SrInSiH [P-3m1], (10-12)-oriented surface by r²SCAN+rVV10 -> surface formation energy 0.78 J/m2
strontium nickel silicide SrNiSi [Pnma], (100)-oriented surface, no spin by r2SCAN meta-GGA -> surface formation energy 0.88 J/m2
magnesium copper antimonide Mg4Cu3Sb4 [P-43m], (100)-oriented surface by r2SCAN meta-GGA -> surface formation energy 0.74 J/m2
ThIr3B2 [P6/mmm], (10-11) surface by r2SCAN meta-GGA -> surface formation energy 1.75 J/m2
intermetallic Ac2MgNi2 [P4/mbm], (201)-oriented surface, no spin by r2SCAN meta-GGA -> surface formation energy 0.82 J/m2
hcp Pb [P63/mmc], (10-12)-oriented surface by DFT (PBE) -> surface formation energy 0.34 J/m2; vs lab value: Pb (fcc, Fm-3m): mean surface energy = 0.61 J/m² (best value, extrapolated to 0 K)
intermetallic PtBe2 [Fd-3m], (110)-oriented surface by DFT (PBE) -> surface formation energy 1.73 J/m2
intermetallic Zr2TcOs [Fm-3m], (331)-oriented surface by r2SCAN meta-GGA -> surface formation energy 2.73 J/m2
Nb3P4S3 [Im-3m], (211)-oriented surface, another cut by r2SCAN meta-GGA -> surface formation energy 0.76 J/m2
tetragonal YOF [P4/nmm], (201) surface by r2SCAN meta-GGA -> surface formation energy 0.97 J/m2
fluorite-type PbO2, (111)-oriented surface by DFT (PBE) -> surface formation energy 0.47 J/m2
wurtzite CuH, (10-10)-oriented surface by r²SCAN+rVV10 -> surface formation energy 0.77 J/m2